CaSc2Zn9 [C2/m], (100) surface, 8.5 Å film by DFT (r2SCAN) → density of states within about 0.2 eV of the Fermi level 0.625 states/eV per atom
Ta3W2Mo3 intermetallic [Immm] by DFT-LDA → density of states within about 0.2 eV of the Fermi level 0.454 states/eV per atom
Mg3Y2 intermetallic [P4/mmm], (110) surface plane, film thickness 10.5 Å by HSEsol → density of states within about 0.2 eV of the Fermi level 0.814 states/eV per atom
La2Ni3Si2 [C2/m], (100) surface, 9.5 Å film by DFT-LDA → density of states within about 0.2 eV of the Fermi level 0.693 states/eV per atom
Bi2InSbTe6 [Imm2], (010) surface plane, film thickness 9.5 Å by hybrid DFT (HSE06) → density of states within about 0.2 eV of the Fermi level 0.469 states/eV per atom
WIr2In [P4/mmm], (110) surface, 12.1 Å film by DFT (PBEsol) → density of states within about 0.2 eV of the Fermi level 0.576 states/eV per atom
MgPdGa intermetallic, thin (10-10)-oriented layer, roughly 8 angstroms thick, using the ordered phase's crystallographic axes, outermost gallium atoms replaced by indium by HISS → density of states within about 0.2 eV of the Fermi level 0.317 states/eV per atom
Ag7Al intermetallic [I4/mmm], (100) surface plane, film thickness 10.1 Å by DFT (PBEsol) (remark: doubtful) → density of states within about 0.2 eV of the Fermi level 0.346 states/eV per atom
titanium niobium carbide Ti3Nb2C4 [C2/m], (001) surface plane, film thickness 19.6 Å by DFT (PBEsol) → density of states within about 0.2 eV of the Fermi level 0.473 states/eV per atom
AuCuIn intermetallic [I4mm] by BLYP → density of states within about 0.2 eV of the Fermi level 0.287 states/eV per atom, mean Fermi velocity 11.57 10⁵ m/s
vanadium tantalum niobium carbide V2TaNb2C5 [C2/m], (110) surface plane, film thickness 11.6 Å by rev-vdW-DF2 → density of states within about 0.2 eV of the Fermi level 0.437 states/eV per atom
IrNi5 intermetallic [Cm], (010) surface plane, film thickness 5.1 Å by hybrid DFT (HSE06) → density of states within about 0.2 eV of the Fermi level 0.203 states/eV per atom, spin polarisation near the Fermi level -9.93 %, largest spin moment on one atom 1.168 μB
Y8Ti [I4/mmm], (100) surface, 10.4 Å film by r²SCAN+D3(BJ)-ATM+SOC → density of states within about 0.2 eV of the Fermi level 1.773 states/eV per atom
RuIr2Co2 intermetallic, thin (0001)-oriented layer, roughly 10 angstroms thick, using the ordered phase's crystallographic axes, outermost iridium atoms replaced by rhodium by optB86b-vdW → density of states within about 0.2 eV of the Fermi level 1.576 states/eV per atom, spin polarisation near the Fermi level -19.30 %, largest spin moment on one atom 1.518 μB
Mg4IrPtSi2 [P-6m2], (11-20) surface, 6.3 Å film by DFT-LDA → density of states within about 0.2 eV of the Fermi level 0.440 states/eV per atom
Hf5In3 intermetallic [P4/mmm], (110) surface plane, film thickness 10.9 Å by DFT (PBEsol) → density of states within about 0.2 eV of the Fermi level 1.026 states/eV per atom
tantalum molybdenum silicide Ta2MoSi2 [P4/mbm], (100) surface plane, film thickness 9.8 Å by r²SCAN+SOC → density of states within about 0.2 eV of the Fermi level 0.435 states/eV per atom
TiNb2Mo3 intermetallic [Cmm2], (100) surface plane, film thickness 9.5 Å by hybrid DFT (HSE06) → density of states within about 0.2 eV of the Fermi level 0.764 states/eV per atom
LaScAl2 intermetallic [P4/mmm], (110) surface plane, film thickness 7.5 Å by DFT (PBEsol) → density of states within about 0.2 eV of the Fermi level 1.140 states/eV per atom
YCo4Sn6 [I-42m], (001) surface, 9.3 Å film by hybrid DFT (HSE06) → density of states within about 0.2 eV of the Fermi level 0.516 states/eV per atom
SrPt2GaAl [I-4m2] by hybrid DFT (HSE06) → density of states within about 0.2 eV of the Fermi level 0.386 states/eV per atom
Pt3Ni2Au intermetallic [P4/mmm], (110) surface plane, film thickness 5.8 Å by DFT-LDA → density of states within about 0.2 eV of the Fermi level 1.726 states/eV per atom, spin polarisation near the Fermi level -38.57 %, largest spin moment on one atom 0.793 μB
HfIn2 intermetallic [I41/amd], (001) surface plane, film thickness 6.7 Å by DFT (r2SCAN) → density of states within about 0.2 eV of the Fermi level 0.500 states/eV per atom
cobalt platinum nickel silicide CoPt2Ni2Si4 [P3m1], (11-20) surface plane, film thickness 7.8 Å by vdW-DF2 → density of states within about 0.2 eV of the Fermi level 0.636 states/eV per atom